Task: estimate the HISS result for Ge on Si's site near the interface of HfO2/SiO2 on Si(001) (1.2 Å into the amorphous SiO2 from interface 2, the first interface of SiO2 with HfO2, at a site bonded to 4 O) (remark: one site in one model; a metastable level in HSE06; includes a wider rearrangement of the stack; the same calculation in HSE06 missed its lab check).
Answer: defect level (-1/-2) above E_V of silicon 0.19 eV

Q: What does HISS give for Pt on Si's site with added H near the interface of Si3N4 on Si(001) (3.9 Å into the Si from interface 1) (remark: one site in one model; one charge is only metastable; not checked against measurements)?
A: The defect level (-1/-2) above E_V of silicon is 1.61 eV.

Task: estimate the HSE06 hybrid DFT result for an O vacancy near the interface of Hf0.5Zr0.5O2/SiO2 on Si(001) (0.1 Å into the amorphous Hf0.5Zr0.5O2 from interface 2, the first interface of SiO2 with Hf0.5Zr0.5O2) (remark: one site in one model; the defect moves or rebonds away from this site; includes a wider rearrangement of the stack; a lower state of another sort isn't counted; a lower structure may be missing; this method missed its lab check).
Answer: defect level (+2/0) above E_V of silicon 0.78 eV

Task: estimate the r2SCAN meta-GGA result for interstitial H near the interface of HfO2 on Si(001) (0.2 Å into the Si from interface 1, the upper (001) face of Si against HfO2, bonded to 1 O at charge +1, bonded to 2 Hf at charge -1) (remark: one site in one model; one charge is only metastable; its depth differs with its charge; the same calculation in HSE06 missed its lab check).
Answer: defect level (+1/-1) above E_V of silicon 1.10 eV

Task: estimate the HSE06 hybrid DFT result for N on Si's site near the interface of pseudomorphic Si0.75Ge0.25 on Si(001) (2.4 Å into the Si0.75Ge0.25 from interface 1, at a site bonded to 4 Si) (remark: one site in one model; this method missed its lab check).
Answer: defect level (0/-1) above E_V of silicon 0.86 eV and separation of the Si conduction-band bottom from the 0/-1 charge-state transition level, E_CBM − ε 0.27 eV

Q: What does r2SCAN meta-GGA give for a regular Si-Si bond with added 2 Cl near the interface of nitrided SiO2 on Si(001) (1.2 Å into the Si from interface 1) (remark: one site in one model; a metastable level in HSE06; includes a wider rearrangement of the stack; the defect moves or rebonds away from this site; the same calculation in HSE06 missed its lab check)?
A: The defect level (+2/+1) above E_V of silicon is 0.09 eV.

Task: estimate the HSE06 hybrid DFT result for an O vacancy with added 2 F near the interface of Si4O5N2 on Si(001) (0.6 Å into the Si from interface 2) (remark: one site in one model; one charge is only metastable; a nearby site is lower; a lower state of another sort isn't counted; this method missed its lab check).
Answer: defect level (+2/0) above E_V of silicon -0.18 eV

Q: What does TASK give for an O vacancy near the interface of ZrO2/SiO2 on Si(001) (3.7 Å into the amorphous ZrO2 from interface 3, the second interface of SiO2 with ZrO2, at a site bonded to 3 Zr) (remark: one site in one model; a lower structure may be missing; the same calculation in HSE06 missed its lab check)?
A: The defect level (+2/0) above E_V of silicon is 0.48 eV.

Q: What does HISS give for H interstitial close to the Si(001)/Al2O3 interface (7.9 Å into the Si from interface 2, the lower (001) face of Si against Al2O3, bonded to 2 Si at charge +1, bonded to 1 Si at charge -1) (remark: one site in one model; a metastable level in HSE06; its depth differs with its charge; the same calculation in HSE06 missed its lab check)?
A: The defect level (+1/0) above E_V of silicon is 1.14 eV.

Task: estimate the HSE06 hybrid DFT result for a Si vacancy near the interface of Si2N2O on Si(001) (3.5 Å into the Si from interface 1) (remark: one site in one model; one charge is only metastable; a nearby site is lower; a lower state of another sort isn't counted; a broken-symmetry spin state; this method missed its lab check).
Answer: defect level (+2/+1) above E_V of silicon -0.28 eV

Q: What does HSE06 hybrid DFT give for a Si vacancy near the interface of pseudomorphic Si0.5Ge0.5 on Si(001) (2.1 Å into the Si0.5Ge0.5 from interface 1, at a site bonded to 1 Ge + 3 Si) (remark: one site in one model; this method missed its lab check)?
A: The defect level (-1/-2) above E_V of silicon is 1.17 eV and the separation of the Si conduction-band bottom from the -1/-2 charge-state transition level, E_CBM − ε is -0.05 eV.